With r²SCAN+U, we obtain for Cd$_{2}$FeOsO$_{6}$ (space group No. 14) a formation energy of -1.40 eV per atom.
With r2SCAN meta-GGA, we obtain for FePtSi2 (space group Pmn21) a formation energy of -0.44 eV per atom.
Calculations on YNiTiS$_{5}$ (space group No. 55) with r²SCAN+rVV10 yield a formation energy of -1.38 eV per atom.
Calculations on MnCr$_{2}$VTe$_{6}$ (space group No. 148) with SCAN yield a formation energy of -0.43 eV per atom.
With r2SCAN meta-GGA, we obtain for Ca$_{2}$HfH$_{8}$ (space group No. 164) a formation energy of -0.41 eV per atom.
With r²SCAN+rVV10, we obtain for Ga$_{3}$S$_{7}$ (space group No. 4) a formation energy of -0.57 eV per atom.
With r2SCAN meta-GGA, we obtain for RbTiCdAs$_{2}$ (space group No. 65) (nonmagnetic calculation) a formation energy of -0.66 eV per atom.
With r²SCAN+rVV10, we obtain for ZnGaSnSb$_{3}$ (space group No. 82) a formation energy of -0.12 eV per atom.
Calculations on YCoIn$_{2}$ (space group No. 10) with r2SCAN meta-GGA yield a formation energy of -0.36 eV per atom.
Calculations on NiTiMoO$_{6}$ (space group No. 14) with r²SCAN+U yield a formation energy of -2.24 eV per atom.
With r²SCAN+rVV10, we obtain for AgNiPS4 (space group Pnma) a formation energy of -0.27 eV per atom.
Calculations on ZrRuO4 (space group P21212) with r2SCAN meta-GGA yield a formation energy of -2.33 eV per atom.
Calculations on HgZn$_{4}$Se$_{5}$ (space group No. 82) with r²SCAN+rVV10 yield a formation energy of -0.70 eV per atom.
Calculations on YSc$_{4}$N$_{5}$ (space group No. 194) with r2SCAN meta-GGA yield a formation energy of -1.97 eV per atom.
With r²SCAN+rVV10, we obtain for C$_{3}$Sb$_{4}$ (space group No. 164) a formation energy of 0.03 eV per atom.
With r2SCAN meta-GGA, we obtain for ZrNbWN5 (space group C2/m) a formation energy of -1.06 eV per atom.
With r²SCAN+U, we obtain for ZnCrF$_{4}$ (space group No. 14) a formation energy of -2.64 eV per atom.
Calculations on CsK$_{2}$As (space group No. 225) with r²SCAN+rVV10 yield a formation energy of -0.48 eV per atom.
Calculations on NbMoSn2 (space group P2/c) with r2SCAN meta-GGA yield a formation energy of -0.02 eV per atom.
With r2SCAN meta-GGA, we obtain for LaAu3Zn5 (space group P4mm) a formation energy of -0.40 eV per atom.
Calculations on SrN (space group C2/m) with r2SCAN meta-GGA yield a formation energy of -0.68 eV per atom.
With r2SCAN meta-GGA, we obtain for HfZn$_{3}$ (space group No. 74) a formation energy of -0.22 eV per atom.
Calculations on BaPdSc2O6 (space group P63/mcm) with r2SCAN meta-GGA yield a formation energy of -2.71 eV per atom.
Calculations on GeSb$_{2}$Se$_{5}$ (space group No. 14) (nonmagnetic calculation) with r²SCAN+rVV10 yield a formation energy of -0.27 eV per atom.